Calculated properties

With DFT-PBE, we obtain for trilayer nickelate La<sub>4</sub>Ni<sub>3</sub>O<sub>8</sub> (remark: doubtful) a net magnetization of 0.12 μB per atom.
Calculations on Cs2MoTlF6 (Fm-3m) with hybrid DFT (HSE06) yield a calculated energy band gap of 3.70 eV.
With GFN1-xTB (tight binding), we obtain for ordered Ga<sub>0.8</sub>In<sub>0.2</sub>N (No. 166) (-1% biaxial strain in the (0001) plane) a ΔE vs. the undeformed cell of 1.589 meV per atom and an average in-plane normal stress (+ tensile, − compressive) of -2.266 GPa.
With HSEsol, we obtain for In<sub>2</sub>O<sub>3</sub> (No. 206) (on the lattice of Gd2O3) a calculated lowest direct band-gap energy E<sub>dir</sub> of 1.567 eV. In the lab, In2O3 (Ia-3) shows an optical gap of 3.75 eV (direct, undoped).
Calculations on α-Ti (+2.4% biaxial strain in the (0001) plane, other dimensions held) with DFT-PBEsol yield a lowest optical-branch frequency at the BZ center (negative for an imaginary mode) of 133.2 cm^-1.
Calculations on CoEu<sub>3</sub>O<sub>4</sub> (No. 221) with DFT-PBEsol yield a density of electronic states g(E) within roughly 0.2 eV on either side of the Fermi level of 1.347 states/eV per atom, a spin polarisation in the vicinity of the Fermi level of 82.35 % and a maximum spin magnetic moment on a single atom of 6.540 Bohr magnetons.
Calculations on CaSrHf2O6 (Amm2) with DFT-PBEsol yield a formation energy of -3.47 eV per atom.
Calculations on AuCoSe<sub>4</sub> (No. 14) (-2% biaxial strain in the (001) plane) with PET-MAD-S 1.6 (machine-learned potential) yield an atomic volume of 19.1 Å^3/atom.
With PET-OMat-S (machine-learned potential), we obtain for Co<sub>3</sub>GePtSi<sub>3</sub> (No. 146) an atomic volume of 12.2 Å^3/atom.
Calculations on Se<sub>5</sub>Ta<sub>2</sub>Te<sub>3</sub>W<sub>2</sub> (No. 156) with PBE+D3(BJ) yield a lattice parameter along the a axis of 3.407 Å, a unit-cell parameter c of 26.30 Å, a density of 9.466 g/cc and an average nearest-neighbor distance of 2.634 Å.
With DFT (LDA), we obtain for Ge<sub>2</sub>Pb<sub>5</sub>Si<sub>5</sub> (No. 156) (on the lattice of Sn5Ge2Si5) an average nearest-neighbor distance of 2.499 Å and an avg. NN distance at the Pb site (4 neighbors) of 2.739 Å.
With SevenNet-0 (machine-learned potential), we obtain for Sc2PCl (Fmmm) (remark: doubtful: it relaxed to a cell whose proportions differ from the given one's by over 8%) a lowest optical-branch frequency at the BZ center (negative for an imaginary mode) of -110.6 cm^-1.
With LAK, we obtain for AlInN<sub>4</sub>Sc<sub>2</sub> (No. 65) (+2% uniaxial strain along [100], other dimensions held) a CBM effective mass of 0.35 mₑ.
With DFT (r2SCAN), we obtain for PRe<sub>3</sub> (No. 121) a density of electronic states g(E) within roughly 0.4 eV on either side of the Fermi level of 0.566 states/eV per atom.
Calculations on a sheet of ordered ZrSe<sub>1.5</sub>S<sub>0.5</sub> with DFT-PBE yield a calculated energy band gap of 0.43 eV.
With DFT-PBE, we obtain for Ba3HfSn2O9 (P4/mmm) a calculated energy band gap of 1.14 eV.
With DFT (LDA), we obtain for O<sub>6</sub>PbSnSrTi (No. 129) a calculated energy band gap of 1.80 eV.
With DFT (LDA), we obtain for NiPtRu<sub>2</sub> (No. 123) (on the lattice of Fe2PtNi) a density of electronic states g(E) within roughly 0.2 eV on either side of the Fermi level of 1.425 states/eV per atom, an average Fermi velocity of 3.419 10⁵ m/s and a maximum spin magnetic moment on a single atom of 0.000 Bohr magnetons.
With DFT-PBEsol, we obtain for O<sub>9</sub>Pb<sub>3</sub>SiTi<sub>2</sub> (No. 123) (at 7.5 GPa) a harmonic mean of the directional hole effective masses of 0.383 mₑ.
With DFT (r2SCAN), we obtain for V3Re (P4/mmm) a density of 10.42 g/cc, an average nearest-neighbor distance of 2.599 Å, a lattice parameter along the a axis of 4.240 Å, a unit-cell parameter c of 3.006 Å and an avg. NN distance at the V site (8 neighbors) of 2.599 Å.
With MS2, we obtain for zinc-blende Si<sub>0.5</sub>Ge<sub>0.5</sub> (remark: doubtful: it includes the strain energy of another functional's geometry) a relative total energy (Imm2 phase taken as zero) of 15.35 meV per atom.
With MACE-MPA-0 (machine-learned potential), we obtain for Ag<sub>3</sub>CdSnZn<sub>3</sub> (No. 25) (-0.8% biaxial strain in the (100) plane) a ΔE vs. the undeformed cell of 0.500 meV per atom and an average in-plane normal stress (+ tensile, − compressive) of -0.541 GPa.
Calculations on CdS<sub>3</sub>SeZn<sub>3</sub> (No. 38) with DFT (r2SCAN) yield a θ<sub>D</sub>^el of 290.4 K.
With DFT-PBE, we obtain for Al<sub>3</sub>As<sub>2</sub>GaSb<sub>2</sub> (No. 42) (+1.6% biaxial strain in the (001) plane) a longest As–X distance (X = first-shell neighbor) of 2.565 Å and an ε<sub>⊥</sub> (normal to the (001) plane) of -1.481 %.
With PBE+D3, we obtain for a sheet of P<sub>2</sub>S<sub>6</sub>Sn (+2% biaxial strain in its plane) an electron affinity of 5.30 eV.
With RPBE, we obtain for AlCu<sub>2</sub>GaO<sub>4</sub> (No. 164) (on the lattice of Cu2InAlO4) a calculated lowest direct band-gap energy E<sub>dir</sub> of 1.225 eV.
Calculations on Br<sub>4</sub>Cs<sub>2</sub>Pd (No. 123) with DFT (r2SCAN) yield an atomic volume of 42.9 Å^3/atom.
With DFT (r2SCAN), we obtain for GeSiO4 (I-4) (-2.4% biaxial strain in the (110) plane) (remark: doubtful) a harmonic mean of the directional hole effective masses of 3.632 mₑ.
Calculations on MoTi (No. 166) with DFT (r2SCAN) yield a density of electronic states g(E) within roughly 0.2 eV on either side of the Fermi level of 1.153 states/eV per atom, an average Fermi velocity of 4.274 10⁵ m/s and a relative total energy (Pmm2 phase taken as zero) of 278.9 meV per atom.
Calculations on Ge<sub>3</sub>Ni<sub>5</sub> (No. 15) (at 15 GPa) with DFT-PBEsol yield a calculated energy band gap of 0.00 eV.
Calculations on C<sub>2</sub>GePb (No. 115) (+2% uniaxial strain along [110], other dimensions held) with DFT-PBEsol (remark: without LO-TO splitting) yield a highest-frequency Γ mode without LO–TO splitting of 614 cm^-1.
Calculations on Co<sub>3</sub>PtSi<sub>4</sub> (No. 146) (+2.4% shear strain between [0001] and [1-100]) with RPBE yield a density of electronic states g(E) within roughly 0.2 eV on either side of the Fermi level of 0.431 states/eV per atom.